[DFT (PBEsol)] cubic BAs (F-43m), In on B's site, neutral (remark: from a small supercell, whose images affect the defect strongly): indium–arsenic distance for the 4 closest arsenic neighbors = 2.40 Å, stretching force constant between indium and each of its 4 nearest arsenic atoms = 12.8 eV/Å²
[DFT (PBEsol)] InAs: indium–arsenic distance for the 4 closest arsenic neighbors = 2.65 Å